DFT results

tetragonal Ga₂GeTe in I4̄2d
functional: r²SCAN+rVV10
net magnetic moment μ: 0.00 μB per atom